Calculated properties

DD-PBE0 on HSE06 geometries gives a Cd(Si) center in beta-Si3N4 (charge 0, spin 1, about Cs symmetry, nucleus: N with 2 Si at 1.73 Å and 1 Cd at 2.10 Å, with the most spin) an isotropic ¹⁴N hyperfine coupling a of 12.8 MHz, an axial ¹⁴N hyperfine coupling b (A∥ = a + 2b) of 18.1 MHz, a quadrupole coupling eQVzz/h of ¹⁴N of 4.65 MHz and a net spin on the atom (in its Voronoi cell) of 0.743 electrons.
DFT-r2SCAN predicts that an In atom (bonded to 6 O at 2.08 to 2.37 Å) in amorphous 2:3:1 indium-gallium-zinc oxide (no defects, quench #6) (remark: such values missed their lab check, which had only other elements; a learned potential made the glass) has a quadrupole coupling C_Q of ¹¹⁵In of -180 MHz and a field-gradient asymmetry η of 0.53.
DD-r2SCAN predicts that the S(O)-F(i) complex in α-quartz SiO2 (P3_221, no. 154) (most stable geometry for each charge state) (remark: not checked against measurements) has a relaxation volume (charge -1, Fermi level at the valence band top) of 43.4 Å³, a relaxation volume (charge -1, Fermi level at the conduction band bottom) of 22.8 Å³, a slope of the formation energy with tensile biaxial strain in the (001) plane (charge -1, Fermi level at the valence band top) of -186 meV/%, a slope of the formation energy with tensile strain under uniaxial stress along [100] (charge -1, Fermi level at the valence band top, minimum over orientations) of -108 meV/% and a slope of the formation energy with tensile strain under uniaxial stress along [100] (charge -1, Fermi level at the valence band top, maximum over orientations) of -43 meV/%.
HSE06 on r2SCAN geometries predicts that a Zn atom (bonded to 4 O; 2.72 Å from the defect) at an O vacancy holding one H (charge +1; as H on metal; the missing O was bonded to 3 Zn; nearest metals Zn at 1.7 Å, Zn at 1.8 Å, Zn at 2.7 Å, Zn at 2.9 Å and Zn at 3.2 Å) in In-Zn-O in the amorphous phase (In:Zn at. ratio 1:2) (remark: such values missed their lab check; a learned potential made the glass) has a quadrupole coupling C_Q of ⁶⁷Zn of 30.6 MHz.
r2SCAN+rVV10 predicts that the reaction Al-O + H2O → Al-OH + H-O of one molecule with one Al-O bond in amorphous phase of LaAlO3 (one reaction site chosen for a low transition state: 1.71 Å bond, attacked Al 4-fold coordinated by O, leaving O linked to 1 Al and 2 La, making angles of 128° and 130° with the bond) (remark: barely checked against measurements; a learned potential made the glass; other bonds change too; probably about 0.2 eV too low, to judge by coupled cluster on molecules; the search is unsure in glasses with a metal; includes the molecule's move from another atom, where it may react more easily; the attacked bond doesn't fully break) has an activation barrier (from the molecule's lowest state beside the bond) of 0.29 eV.
RPBE on rescaled r2SCAN geometries predicts that O migration by the interstitial mechanism in NiSi (Pnma) (remark: not checked against measurements) has a migration barrier for diffusion in three dimensions (without zero-point energy) of 0.84 eV and a migration barrier for diffusion in three dimensions (with zero-point energy from r2SCAN) of 0.81 eV.
ωB97M-V/SMD//B3LYP-D4 predicts that the cleavage of the Ga–N bond by aqueous H2PO4⁻ in the Ga(OH)2(H2O)-NHGa(OH)2(H2O) cluster model of GaN (3 additional explicit waters, etchant concentration 1 mol/L, via initial coordination of the entering group to the metal) (remark: this method missed its lab check; includes the metal's uptake of water; the metal may hold too few waters; forms with a further bridge, which can be much lower, were left out) has an electronic energy of the first transition state relative to the separated reactants (Ga-O forms) of -85.8 kJ/mol.
DFT-r2SCAN gives a Ru(Si) center in 4H-SiC (Si_h site, net magnetic moment 1 μB when the charge is +1 and 0 μB when it is 0) a mass-weighted displacement ΔQ between the charge states (+1/0) of 0.48 amu^½ Å and a largest displacement of an atom between the charge states (+1/0) of 0.04 Å.
LDA + Kubo-Greenwood on PBEsol geometries gives sulfur atoms randomly occupying aluminum lattice sites in tetragonal Al2Cu (I4/mcm, no. 140) (mean over directions with stationary atoms, defect-to-lattice-site ratio 11.9:100, or 18% of the aluminum positions) (remark: the lattice partly rebuilt itself on relaxing) a residual resistivity of 103 μΩ cm and a residual resistivity per defect concentration of 8.7 μΩ cm per % of sites.
DD-PBE0 on HSE06 geometries gives Ag on Si's site in zinc-blende SiGe (F-43m) (an ordered alloy, charge +1, spin 1, about Cs symmetry, nucleus: Ge with 3 Si at 2.37 to 2.40 Å and 1 Ag at 2.53 Å, 4.16 Å from the atom with the most spin, mean of 2 alike) (remark: the isotropic part lacks core polarization) an isotropic ⁷³Ge hyperfine coupling a of -14.4 MHz and an axial ⁷³Ge hyperfine coupling b (A∥ = a + 2b) of -5.77 MHz.
RPBE//r2SCAN+rVV10 predicts that the reaction O-H* + HfCp(NMe2)3 → O-Hf(C5H5)(NMe2)2* + HNMe2 (first ligand exchange) on OH-functionalized amorphous HfO2 (6.7 groups/nm²) (cell area 1.19 nm²) (remark: not checked against measurements; one patch of a glass that a learned potential made) has a reaction energy (from the separated reactants to the separated products) of -0.60 eV, a reaction energy (from the separated reactants to the adsorbed products, before desorption) of 0.38 eV and a desorption energy of the gaseous product of -0.98 eV.
DFT-PBEsol predicts that Ge diffusing along a symmetric Σ5 (310)[001] tilt boundary in BCC molybdenum (remark: the same calculation in r2SCAN missed its lab check) has an energy of the substitutional Ge above the most stable state of Ge there of 0.00 eV and an energy of the Ge interstitial or interstitialcy above the most stable state of Ge there of 1.05 eV.
rev-vdW-DF2 gives Si2H6 on CH2CHCH2-precovered (2.9 nm⁻²) Ni-terminated δ-Ni2Si(100), b<a<c (supercell area of 1.05 nm²) (remark: this method missed its lab check on clean surfaces; the layer rearranges into a higher form than its reference, and a lower one may exist; it may split as it lands) an adsorption energy (negative if bound) of -1.80 eV and a change in adsorption energy from the clean surface (positive if weaker) of 1.20 eV.
PBEsol ΔSCF on r2SCAN+rVV10 geometries gives a surface Al atom (bonded to F and 2 O, and to C of the adsorbate; 1.0 Å below the adsorbate-free surface's top heavy atom) beside intact adsorbed MgCp2 on amorphous Al2O3 with 7.2 F per nm² (coverage 0.90 per nm²) (remark: its lab check passed, but had no case like this; one small patch, and a learned potential made the glass; the surface is metastable, as it has a lower form; partly dissociated, with a bond stretched by over 18%; its calibration, in a metal, may not carry over; a bond of the surface opens) a core-level Al 2p3/2 binding energy (from the vacuum level of the adsorbate-free surface, calibrated to one measured line) of 80.78 eV.
r2SCAN+rVV10 on r2SCAN geometries gives cleavage fracture on a (0001) plane decorated with Al_Ru substitutional defects in hexagonal Ru (P6_3/mmc, no. 194) (Γ_Al = 15.79 nm⁻² (1 per primitive 2D cell), cell charge q = 0, cleaved between atomic planes spaced by 2.13 Å) (remark: the same calculation in r2SCAN missed its lab check) a change in the relaxed work of separation per Al atom (its segregation energy from the crystal to the new surface, negative if it embrittles) of -0.29 eV and a relative change in the relaxed work of separation (from the pure crystal's) of -11.6 %.
r2SCAN with a full core hole predicts that an O atom (neighbours In at 2.07 Å (which has 5 O), In at 2.12 Å (5 O), In at 2.18 Å (6 O), In at 2.22 Å (6 O)) in amorphous 10:1:1 indium-gallium-zinc oxide (pristine structure from quench run 6, 1 eV line broadening, absolute energy scale set by the measured peak of ZnO) (remark: not checked against measurements; a learned potential made the glass) has a peak cross-section of the O K-edge absorption (1st of 3 peaks) of 1.17 Mb, a peak cross-section of the O K-edge absorption (2nd of 3 peaks) of 0.80 Mb and a peak cross-section of the O K-edge absorption (3rd of 3 peaks) of 0.72 Mb.
rev-vdW-DF2//r2SCAN+rVV10 gives the reaction CCTBA → CO* + C11H10Co2O5* (dissociative adsorption) on clean Rh(111) (0.99 nm² supercell) (remark: r2SCAN+rVV10 missed its lab check on barriers; its electronic state is in doubt; r2SCAN+rVV10's magnetism here may be an artefact) an activation barrier (from the adsorbed state) of 0.07 eV and a transition-state energy (relative to the separated reactants) of -4.06 eV.
DFT-r2SCAN predicts that a Pd(Ga) center in GaP (most stable geometry for each charge state) (remark: the spin is unsure; not checked against measurements) has a transition level above valence band (-1/-2) of 1.20 eV, a pressure coefficient of the transition level's height above the valence band (-1/-2) of 4 meV/GPa and a pressure coefficient of the transition level's depth below the conduction band (-1/-2) of -23 meV/GPa.
DFT-PBEsol predicts that randomly placed F atoms on N sites in TiN (Fm-3m) (2.9 per 100 lattice sites, or 6% of the N sites) has a root-mean-square displacement of the atoms from their lattice sites of 0.08 Å and a largest principal strain against the perfect crystal at equal volume (in any cell, uncertain by up to 2 points) of 0.1 %.
LC-ωPBE predicts that a Si DB backed by three Si atoms near the Si(001)/HfO2 interface (0.7 Å into the Si from interface 2, the lower (001) face of Si against HfO2, total charge 0, reaction: Si• + H2O → Si-OH + H) (remark: one path at one site in one model; the bonds that change differ from those named; the released atom ends up bonded, not free; only one step of a longer route, starting from an intermediate; not checked against measurements) has an energy of the transition state relative to the neutral dangling bond alone and H2O in the gas of -0.42 eV and an energy of the final state relative to the neutral dangling bond alone and H2O in the gas of -2.29 eV.
binary-encounter-Bethe (BEB) theory on G0W0 levels//ωB97X-D3(BJ) gives gaseous In(MeCp)Me (name: methyl(methylcyclopentadienyl)indium) (remark: not checked against measurements) a total electron-impact ionization cross section at 50 eV of 22.9 Å², a total electron-impact ionization cross section at 70 eV of 23.8 Å², a total electron-impact ionization cross section at 100 eV of 22.9 Å², a total electron-impact ionization cross section at 200 eV of 18.1 Å², a total electron-impact ionization cross section at 500 eV of 10.6 Å² and a total electron-impact ionization cross section at 1000 eV of 6.48 Å².
optB88-vdW on rev-vdW-DF2 geometries predicts that an ordered monolayer of the phosphonic acid C8H19O3P (R-PO(OH)2 → RPO3H* + ½ H2, R = octyl) on bare θ-TaN(0001), ending in Ta (4.48 molecules per nm², 1 per cell) (remark: not checked against measurements; noisy by about 0.05 eV) has a work function of the uncoated surface of 5.27 eV.
r2SCAN+rVV10//rev-vdW-DF2 gives Si(CH3)3(N(C(CH3)(NCH3))(CH3))(ads) → Si(CH3)2(N(C(CH3)(NCH3))(CH3))(ads) + CH3(ads) on Co(0001) (remark: the same calculation in rev-vdW-DF2 missed its lab check) an activation barrier from the adsorbed reactant of 0.79 eV and an energy of the transition state relative to the gas-phase reactant of -0.88 eV.
ωB97X-D3(BJ) predicts that gaseous AsH2(NiPr2) (name: (diisopropylamino)arsine) has a Hirshfeld charge on the As atom of 0.16 e, a least positive Hirshfeld charge on one lone H on the central As of -0.04 e, a most positive Hirshfeld charge on one lone H on the central As of -0.03 e and a Hirshfeld charge on the diisopropylamido ligand of -0.09 e.
LAK ΔSCF on r2SCAN geometries gives an O atom (bonded to 4 Hf at 2.11 to 2.32 Å; 2.5 Å from the defect's centre; 3.5 Å into the amorphous HfO2 from the electrode's outer plane) at H on O's site (1.3 Å outside the electrode's outer plane) in a stack of W(110)/amorphous HfO2/W(110) with an excess of 6.2 O atoms nm⁻² (remark: atoms' shifts narrowly missed their lab check; one small model of the interface; the stack has a lower, rebuilt form; the oxide's binding energies are probably too high) a core-level O 1s binding energy (from the Fermi level, calibrated to one measured line) of 531.21 eV.
rev-vdW-DF2 predicts that the band of the Hf-N stretch of N bonded to two C and Hf (mixed with the N-C stretch of CH2 bonded to C and N; the 2nd highest in wavenumber of 3 such; one mode per cell) at the reacting site after the step O-H* + Hf(NEtMe)4 → O-Hf(NEtMe)3* + HNEtMe on Ge(100)-(2×1), with one OH and one H on each dimer, and every OH on the same side of the row (1.3 nm² cell) (remark: not checked against measurements; the product may have lower forms) has an infrared intensity (per cell, field normal to the surface) of 0.0 km/mol.
PBEsol ΔSCF on r2SCAN+rVV10 geometries predicts that a surface Co atom (bonded to 7 Si, and to Hf of the adsorbate; 0.5 Å below the adsorbate-free surface's top heavy atom) beside intact adsorbed HfI4 on clean CoSi2(111) with the surface stacking sequence Si/Co/Si (adsorption density 0.91 nm⁻²) (remark: its lab check passed, but had no case like this; its calibration, in a metal, may not carry over; at best metastable, as a reacted form is lower) has a core-level Co 2p3/2 binding energy (from the Fermi level, calibrated to one measured line) of 778.77 eV.
r2SCAN on HSE06 geometries gives a vanadium atom occupying a boron lattice site in c-BN (0 charge state, spin-1, nearly tetrahedral (T_d)) a net spin on all the B atoms of 0.14 electrons, a net spin on all the N atoms of 0.09 electrons and a net spin on all the V atoms of 1.76 electrons.
rev-vdW-DF2 on r2SCAN+rVV10 geometries gives one N2 molecule in amorphous phase of TiSi2O6 (guest in the most stable position of one cell, its centre 3.12 Å from the nearest atom of the empty glass, nearest guest–host pair N–Ti at 2.60 Å) (remark: not checked against measurements; a learned potential made the glass; bonds of the glass change) a solution energy (from the free gas, negative if bound) of -0.35 eV.
PBEsol on rescaled r2SCAN geometries predicts that a substrate-free layer, 1.07 nm thick, parallel to the (10-11) plane of hexagonal VSi2 (P6_222, no. 180) (atomic layers: 23, termination: Si on both faces, as-cut spacing to next Si layer: 0.60 Å) (remark: functionals differ widely on its moments) has a largest atomic magnetic moment of 0.00 μB.
DD-r2SCAN gives a Bi(Ti) center in anatase TiO2 (spin-polarized, total moment 0 μB at charge state +1 and 1 μB at charge state 0) (remark: one charge is never the lowest (negative U); the host also self-traps holes; such barriers missed their lab check, and real ones can be far lower) a classical capture barrier from the configuration-coordinate curves (hole capture at charge 0) of 1.19 eV and a Marcus capture barrier (hole capture at charge 0) of 1.07 eV.
CCSD(T) with measured sublimation enthalpies and rev-vdW-DF2's formation energy of the solid predicts that the overall reaction 2 PtF6(g) + 4 SiH3Cl(g) → Pt2Si(s) + 3 SiF4(g) + 4 H2(g) + 4 HCl(g) has a reaction enthalpy at 298 K of -38.86 eV.